First-principles data

compound  system  method  remark  result
elementary step RhCl(CO)2* → Rh(CO)2* + Cl* on B-covered Rh(111) with 23.8 preadsorbed B atoms per nm²  in-plane cell area 1.01 nm²  optB88-vdW//rev-vdW-DF2  the same calculation in rev-vdW-DF2 missed its lab check on clean surfaces' barriers; the layer has a lower arrangement that the search missed; the barrier may be too high, as the path starts above the reactants' lowest state; the saddle has no imaginary mode on a rigid slab; the surface itself rearranges; the layer rearranges into a lower form than its reference  apparent activation energy relative to the gas-phase reactant -3.72 eV; ΔΔE_TS (covered − clean, each vs. gas phase) -0.42 eV
the reaction Ru(acac)2(CO)2* → Ru(acac)(CO)2* + acac* on Ru(0001)  acac: acetylacetonate  RPBE//rev-vdW-DF2  DFT didn't follow the whole path  apparent activation energy relative to the gas-phase reactant 1.31 eV
elementary step SiH4* → SiH3* + H* on Br-covered Mo(110) with 6.2 preadsorbed Br atoms per nm²  in-plane cell area 1.12 nm²  rev-vdW-DF2  this method missed its lab check on clean surfaces' barriers  apparent activation energy relative to the gas-phase reactant -1.21 eV